Calculated properties

Calculations on ordered AlAs0.25P0.75 in P-43m, #215 (bands: hse06, direction: fastest, kelvin: 300, field: 100, length: 50, screening: 0.0145) with ensemble Monte Carlo (on r2SCAN's valleys corrected by HSE06, with an input set by hand) (remark: with an input chosen by hand) yield a maximum drift velocity of electrons of 1.43 10⁷ cm/s, a drift velocity of electrons at 100 kV/cm of 1.33 10⁷ cm/s and a mean velocity of electrons over their first 50 nm at 100 kV/cm of 1.83 10⁷ cm/s.